First-principles data

With DFT-HSE06, we obtain for potassium triniobate (KNb3O8) in P2_1/c a net spin moment of 0.00 μB/atom.
With DFT-r2SCAN, we obtain for TiO2 in Imma a net spin moment of 0.00 μB/atom.
With DFT-r2SCAN, we obtain for Ba4O9Pt3 in P1 a net spin moment of 0.00 μB/atom.
With DFT-r2SCAN, we obtain for G-La2Si2O7 in P21/c a net spin moment of 0.00 μB/atom.
With r2SCAN+rVV10, we obtain for CaSbO2Cl in P21/m a net spin moment of 0.00 μB/atom.
With r2SCAN+U, we obtain for F8Ni3Tl2 in R-3m (remark: the magnetic order is undecided) a net spin moment of 0.46 μB/atom.
Calculations on GaNiPr3 in Pmc2_1 with DFT-r2SCAN (remark: 4f moments left out) yield a net spin moment of 0.00 μB/atom.
With DFT-r2SCAN, we obtain for N5Sc4Ti in I4/m a net spin moment of 0.00 μB/atom.